DFT results

Ga₄As₃Bi [Pmm2, orthorhombic], -0.75% biaxial strain in the (001) plane
functional: r²SCAN
cell length a: 4.089 Å
cell length b: 8.198 Å
c: 5.873 Å
D_calc: 6.010 g/cm^3
mean nearest-neighbour distance: 2.485 Å
d_min(As–first shell): 2.440 Å

Sc3Ga2AlN6 [Cm], +1.6% biaxial strain in the (100) plane
functional: PBE
cell length a: 11.65 Å
cell length b: 3.429 Å
c: 7.949 Å
D_calc: 4.096 g/cm^3
mean nearest-neighbour distance: 2.002 Å
d_min(Sc–first shell): 2.065 Å